Simulation summary

Compound; Symmetry; Case; Functional; Remark; Three-axis average of the transverse orbital MR at a field-mean free path product of 100 T nm [%]; Three-axis average of the transverse orbital MR at a field-mean free path product of 1000 T nm [%]; Longitudinal orbital MR (three-axis average, field × mean free path = 100 T nm) [%]; Longitudinal orbital MR (three-axis average, field × mean free path = 1000 T nm) [%]
Na3B20; Cmmm; r2SCAN structure, axes c < a < b; r2SCAN + Boltzmann transport with a constant mean free path; not checked against measurements; 1.8; 45; 0.43; 8.3
Y3Os; Pnma; r2SCAN structure, axes c < a < b; r2SCAN + spin-orbit coupling + Boltzmann transport with a constant mean free path; not checked against measurements; 4.1; 110; 1.8; 32
triclinic Bi2Rh; -; r2SCAN-relaxed structure, a < b < c; r2SCAN + spin-orbit coupling + Boltzmann transport with a constant mean free path; "not checked against measurements; without dispersion, so weakly bound layers or chains may lie too far apart"; 2.9; 96; 1.3; 23
rhombohedral Zr3O; R-3c; after r2SCAN structural relaxation; PBEsol + Boltzmann transport with a constant mean free path; not checked against measurements; 2.9; 75; 1.1; 15